{"formula": "Be4 In5 Ir3 S16", "sg": "R-3m, #166", "xc": "r2SCANh", "calculated bandgap [eV]": 1.96}
{"formula": "F1 Li7 N2", "sg": "P-3m1, #164", "case": "start: r²SCAN", "xc": "GW (G₀W₀@r2SCAN)", "calculated bandgap [eV]": 3.37}